DFT results

alpha-cristobalite SiO2 (101) surface, single silanol coverage 4.9 /nm², reaction O-SiMe3* + SiH2Cl2 → O-SiH2Cl* + SiMe3Cl (inhibitor's displacement; following O-H* + SiMe3(NMe2) → O-SiMe3* + HNMe2; the grafted Si is bonded to one O of the surface), 1.63 nm² cell
functional: rev-vdW-DF2//r2SCAN+rVV10
remark: not checked against measurements
E_ads of the unreacted molecule (negative = bound): -0.39 eV
E_rxn at the most stable site found (separated products vs. separated reactants): 0.01 eV

GaAs(110), with one OH on each top Ga and one H on each top As, etch step *Ga + *OH + HF(g) → *Ga-F + H2O(g) (HF turning OH into H2O), 1.35 nm² cell
functional: ωB97M-V//r2SCAN+rVV10
remark: not checked against measurements; the surface is metastable, as it has a lower form
adsorption energy E_ads prior to reaction, with negative values for exothermic adsorption: -0.80 eV
ΔE (separated reactants → separated products): -0.38 eV
energy change from the separated reactants to the products as adsorbed, desorption not included: -0.87 eV
reaction energy of the product desorption step: 0.50 eV

clean (-111) facet of m-HfO2, ligand transfer O* + Hacac → O-H* + acac*, which hands acac to a top Hf atom (originally bonded to 6 O), 1.31 nm² cell
functional: rev-vdW-DF2//r2SCAN+rVV10
remark: not checked against measurements
adsorption energy E_ads prior to reaction, with negative values for exothermic adsorption: -1.45 eV
reaction energy from the separated reactants to the product: -2.15 eV
reaction energy (from the separated reactants to the product, in the surface's lowest form found): -2.39 eV

amorphous Si3N4 with 4.3 F and 4.3 NH per nm², etch step (*N)2SiF2 + HF(g) → (*N)SiF3 + *NH (HF breaking the Si-N back bond; once the site has reacted with 1 HF), at the Si that starts bonded to F at 1.58, F at 1.58, N at 1.72 and N at 1.74 Å, whose 1.72 Å bond breaks, 1.16 nm² cell
functional: r2SCAN+rVV10
remark: not checked against measurements; one patch of a glass that a learned potential made; one site of one small amorphous model; the surface is metastable, as it has a lower form
adsorption energy ΔE_ads of the unreacted species (more negative = more strongly bound): -0.44 eV
energy of reaction from isolated reactants to product at the most favorable site sampled: -1.49 eV

biaxially strained Cl-covered Si(001)-(2×1), ε = +3.0%, reaction SiH4(g) + Cl* → H* + SiH3Cl(g) (exchange with a surface group; the two bonds swap partners) at a surface Si atom, 2.51 nm² cell
functional: ωB97M-V//r2SCAN+rVV10
remark: not checked against measurements
E_ads of the unreacted molecule (negative = bound): -0.15 eV
energy of the separated products relative to the separated reactants: 0.00 eV
E_rxn with the gaseous product still adsorbed, relative to the separated reactants: -0.24 eV
E_des (product): 0.24 eV

bilayer-stepped 4H-SiC(000-1), otherwise H-saturated, reaction B(CH3)3(g) → B(CH3)2* + CH3* (dissociative adsorption) at two neighbouring atoms of a step's edge (bare Si and bare Si), 2.62 nm² cell
functional: HSE06-D3(BJ)//r2SCAN+rVV10
remark: not checked against measurements; a structure isn't fully relaxed; its electronic state is in doubt
E_ads of the unreacted molecule (negative = bound): -1.31 eV
reaction energy relative to the separated reactants: -2.70 eV

clean Ge(111)-2×2 with adatoms, reaction BH3(g) → BH2* + H* (dissociative adsorption; BH2 goes to the Ge rest atom and H to the Ge adatom) at an adatom and the nearest rest atom (bare Ge and bare Ge), 1.66 nm² cell
functional: HSE06-D3(BJ)//r2SCAN+rVV10
remark: not checked against measurements
E_ads of the unreacted molecule (negative = bound): -1.29 eV

uncovered Cu(111) surface, reaction Mo(CO)6 → Mo(CO)5* + CO* (dissociative adsorption), 0.88 nm² cell
functional: rev-vdW-DF2//r2SCAN+rVV10
remark: not checked against measurements
E_ads of the unreacted molecule (negative = bound): -0.03 eV
reaction energy relative to the separated reactants: -1.14 eV
reaction energy for the lowest-energy site found, from separated reactants to product: -1.23 eV